* reaction intermediate for Ta–O bond cleavage by F⁻ in TaO(OH)$_{2}$-OTaO(OH)$_{2}$ (Ta$_{2}$O$_{5}$ cluster model) in aqueous solution, no further explicit waters, etchant at 1 mol/L, a path on which the metal first binds the new group; at this point: with the bond whole and a new group other than water on the metal: ωB97M-V/SMD//B3LYP-D4 Wiberg bond index of the Ta–O bond to the leaving group 0.64, IAO partial charge of the central Ta 1.97 e, IAO charge on the leaving O -0.85 e, Ta-F WBO (newly formed bond) 0.59